Calculated properties

r²SCAN predicts that a neutral Al-on-Nb antisite (site 1 of 2) in Nb3Al4C6 (space group R-3m, #166) (52-atom cell) has a mean density of states in a window of roughly ±0.4 eV centred on E_F of 0.217 states/eV per atom. LDA predicts that Sn-site Sb (site 1 of 3) in Sn6Fe6Ti (space group P6/mmm, #191) (1 in 18) (remark: not the ground state) has a mean density of states in a window of roughly ±0.4 eV centred on E_F of 0.987 states/eV per atom, a spin polarisation in the vicinity of the Fermi level of -29.89 %, a net μ_spin per cell of 38.97 μB and a largest local magnetic moment (spin contribution) of 2.092 μB. r²SCAN gives a neutral Cu vacancy defect (12-fold site) in Ga2Cu3Y (space group P6_3/mmc, #194) (36-atom cell) a mean density of states in a window of roughly ±0.4 eV centred on E_F of 0.419 states/eV per atom. r²SCAN predicts that Sb-site P in In2AgAu7Sb2 (space group C2/m, #12) (1 in 4) has a mean density of states in a window of roughly ±0.4 eV centred on E_F of 0.379 states/eV per atom. r²SCAN gives Ni4Pt3Co (space group P4/mmm, #123) a mean density of states in a window of roughly ±0.4 eV centred on E_F of 1.068 states/eV per atom, a spin polarisation in the vicinity of the Fermi level of -63.87 % and a largest local magnetic moment (spin contribution) of 2.077 μB. PBEsol gives Nb5Ta6 (space group C2/m, #12) a mean density of states in a window of roughly ±0.4 eV centred on E_F of 1.344 states/eV per atom. vdW-DF2 gives a neutral Lu vacancy defect in Cu2LuO4 (space group I4_1/a, #88) (28-atom cell) a mean density of states in a window of roughly ±0.4 eV centred on E_F of 0.334 states/eV per atom, a net μ_spin per cell of 0.000 μB and a largest local magnetic moment (spin contribution) of 0.000 μB. PBEsol gives Fe4Pt3Ni7 (space group P4/mmm) a mean density of states in a window of roughly ±0.4 eV centred on E_F of 1.128 states/eV per atom, a spin polarisation in the vicinity of the Fermi level of -42.01 %, a modulus of rigidity (Hill average) of 98.29 GPa, a Hill Young's modulus E_H of 258.0 GPa, a c11 of 412.8 GPa and a c12 of 107.9 GPa. LDA predicts that Rh-site In in RhSr3N3 (space group P6_3/m, #176) (1 in 4) has a mean density of states in a window of roughly ±0.4 eV centred on E_F of 0.624 states/eV per atom. r2SCAN+rVV10 gives In-site Hg (9-fold site) in In5PtY3 (space group P31m, #157) (1 in 15) a mean density of states in a window of roughly ±0.4 eV centred on E_F of 0.293 states/eV per atom. SCAN+rVV10 gives In3Au2PtY3 (space group P31m, #157) a mean density of states in a window of roughly ±0.4 eV centred on E_F of 0.468 states/eV per atom. PBEsol gives C-site H (site 1 of 3) in Zr2Hf3C3N2 (space group Cm, #8) (1 in 9) a mean density of states in a window of roughly ±0.4 eV centred on E_F of 0.228 states/eV per atom. LDA predicts that Sb4As2Te3Se (space group Cm, #8) has a mean density of states in a window of roughly ±0.4 eV centred on E_F of 0.232 states/eV per atom. optB88-vdW gives michenerite (BiPdTe) a mean density of states in a window of roughly ±0.4 eV centred on E_F of 0.434 states/eV per atom. HSE06 gives BiAg4Ca (space group F-43m, #216) a mean density of states in a window of roughly ±0.4 eV centred on E_F of 0.322 states/eV per atom. r²SCAN predicts that RuBC (space group Amm2) has a mean density of states in a window of roughly ±0.4 eV centred on E_F of 0.595 states/eV per atom, a modulus of rigidity (Hill average) of 167.0 GPa, a Hill Young's modulus E_H of 422.5 GPa, a VRH Poisson's ratio of 0.265, a polycrystalline longitudinal sound velocity of 8.295 km s⁻¹ and a transverse sound velocity v_t of the polycrystalline aggregate of 4.690 km s⁻¹. r²SCAN gives AlPt4Mg2Si3 (space group P-4m2, #115) a mean density of states in a window of roughly ±0.4 eV centred on E_F of 0.383 states/eV per atom. HSE06 predicts that Ag substituting for Ni in L10 NiPt (space group P4/mmm) (25% Ag) has a mean density of states in a window of roughly ±0.4 eV centred on E_F of 0.313 states/eV per atom, a spin polarisation in the vicinity of the Fermi level of -23.78 %, a net μ_spin per cell of 4.757 μB and a largest local magnetic moment (spin contribution) of 1.386 μB. BEEF-vdW predicts that Ta-site Na (12-fold site) in Ta3B2 (space group P4/mbm, #127) (1 in 18) has a mean density of states in a window of roughly ±0.4 eV centred on E_F of 0.326 states/eV per atom. OFR2 predicts that neutral F at an interstitial site in IrSc2O6 (space group P4_2/mnm, #136) (36-atom cell) has a mean density of states in a window of roughly ±0.4 eV centred on E_F of 0.575 states/eV per atom. HSE12 gives neutral C at an interstitial site in Hf5Ge3N (space group P6_3/mcm, #193) (36-atom cell) a mean density of states in a window of roughly ±0.4 eV centred on E_F of 0.265 states/eV per atom. HSE06 predicts that CuRu5Mo2 (space group Amm2, #38) has a mean density of states in a window of roughly ±0.4 eV centred on E_F of 0.559 states/eV per atom. AM05 predicts that Cu-site Cd in CuCoTi2 (space group Fm-3m, #225) (1 in 8) has a mean density of states in a window of roughly ±0.4 eV centred on E_F of 1.245 states/eV per atom. MS-B86bl gives a neutral Rh-on-La antisite in AlRh3La2 (space group R-3m, #166) (24-atom cell) a mean density of states in a window of roughly ±0.4 eV centred on E_F of 0.505 states/eV per atom.